DFT results

Ta2NiAs (P21/m), +2% biaxial strain in the (100) plane | DFT (r2SCAN) | density of electronic states g(E) within roughly 0.2 eV on either side of the Fermi level 0.506 states/eV per atom | energy relative to the unstrained structure 11.52 meV atom⁻¹ | average in-plane normal stress (+ tensile, − compressive) 6.047 GPa
palladium monogermanide (#194) | LAK | density of electronic states g(E) within roughly 0.2 eV on either side of the Fermi level 0.360 states/eV per atom | mean Fermi velocity ⟨v_F⟩ 9.205 10⁵ m/s
cubic perovskite CaO3V | WC | density of electronic states g(E) within roughly 0.2 eV on either side of the Fermi level 0.312 states/eV per atom
ScSeY (#129), +1.6% biaxial strain in the (001) plane | OFR2 | density of electronic states g(E) within roughly 0.2 eV on either side of the Fermi level 0.838 states/eV per atom